r2SCAN+D3(BJ)-ATM run on monoclinic LaYSc2Ge2O10 [#5] (remark: doubtful: it includes the strain energy of another functional's geometry) finished: ΔE_mix vs. C2/c LaScGeO5 and C2/c YScGeO5 = 0.250 meV atom⁻¹